According to ωB97X-D3(BJ), gaseous LaCl3(C2H4)⁺ (doublet, cation of: trichloro(ethylene)lanthanum) has a smallest Cl-La-Cl angle of 92 degrees and a largest Cl-La-Cl angle of 105 degrees.